First-principles data

Compound & System & Method & Remark & Result \\
\hline
a bilayer of GaSe-type Ga2SSe (S-Ga-Ga-Se from the bottom) on H-MoTe2 sliding from AbA BccB to AbA CaaC stacking & sites lettered from the bottom, anions in capitals, strained to a common lattice & rev-vdW-DF2 & not checked against measurements & lattice parameter a 3.603 angstrom; change in the electrostatic potential rise from the vacuum below to the vacuum above 74.0 mV; 2D switchable OOP polarization (half the absolute change in dipole moment per area) 0.328 pC/m \\
ZrSSe(Se-Zr-S)/HfSe₂ on sliding AbC AcB → AbC BaC, ZrSSe on top and its atoms listed from the bottom & stacking listed bottom to top, anions in uppercase, layers strained to a common in-plane lattice constant & optB86b-vdW & not checked against measurements & lattice parameter a 3.718 angstrom; change in the electrostatic potential rise from the vacuum below to the vacuum above -173.9 mV; 2D switchable OOP polarization (half the absolute change in dipole moment per area) 0.770 pC/m \\
a bilayer of MoSSe (S-Mo-Se from the bottom) on MoSSe (Se-Mo-S from the bottom) sliding from AbA BcB to AbA CaC stacking & at +2% biaxial strain, sites lettered from the bottom, anions in capitals & optB86b-vdW & not checked against measurements & lattice parameter fixed to that of the isolated monolayer at the same strain 3.290 angstrom; change in the electrostatic potential rise from the vacuum below to the vacuum above 153.3 mV; 2D switchable OOP polarization (half the absolute change in dipole moment per area) 0.679 pC/m; single-layer 2D elastic constant C11 109.5 N/m; single-layer 2D elastic constant C12 25.3 N/m \\
bilayer of GaSe-type GaInTe2 (Te-In-Ga-Te from the bottom) on GaSe-type GaInTe2 (Te-Ga-In-Te from the bottom) sliding from AbbA BaaB to AbbA CbbC stacking & stacking written from the bottom layer up, anion sites capitalized & optB86b-vdW & not checked against measurements & lattice const. (fixed to the 1L value) 4.192 angstrom \\
4-layer stack of WSi2N4 in AbBcBbA BcCaCcB CaAbAaC BcCaCcB stacking & stacking written from the bottom layer up, anion sites capitalized & rev-vdW-DF2 & not checked against measurements & lattice const. (fixed to the 1L value) 2.909 angstrom; potential step ΔV (upper minus lower vacuum) 139.6 mV; perpendicular 2D polarization P⊥ (positive from bottom to top) 1.236 pC/m \\
a 6-layer stack of WSe2 in AbA BcB CaC AbA CaC BcB stacking & sites lettered from the bottom, anions in capitals & DFT (LDA) & not checked against measurements & lattice const. (fixed to the 1L value) 3.252 angstrom; potential step ΔV (upper minus lower vacuum) -65.4 mV; perpendicular 2D polarization P⊥ (positive from bottom to top) -0.579 pC/m \\
α-In₂Se₃-prototype monolayer AlInSeTe₂ (top to bottom Te-In-Se-Al-Te) & optimized from a polar initial structure, lower metal tetrahedrally and upper metal octahedrally coordinated & DFT (r2SCAN) & not checked against measurements & lattice parameter a 4.185 angstrom; out-of-plane distance Δz between the two surface atomic planes 6.68 angstrom; middle anion height relative to the mean metal height, up positive 0.319 angstrom; perpendicular 2D polarization P⊥ (positive from bottom to top) -9.8 pC/m; electrostatic potential difference (top vacuum minus bottom vacuum) -1.107 V \\
a bilayer of SnSSe (Se-Sn-S from the bottom) on PtSe2 sliding from AbC AcB to AbC BaC stacking & sites lettered from the bottom, anions in capitals, strained to a common lattice & r2SCAN+rVV10 & not checked against measurements & lattice parameter a 3.711 angstrom; in-plane biaxial strain of the PtSe₂ layer 0.63 %; in-plane biaxial strain of the SnSSe (Se-Sn-S, bottom to top) layer -0.69 %; magnitude of ΔV across a lone SnSSe layer on this lattice 0.303 V; change in the electrostatic potential rise from the vacuum below to the vacuum above -160.1 mV; 2D switchable OOP polarization (half the absolute change in dipole moment per area) 0.709 pC/m \\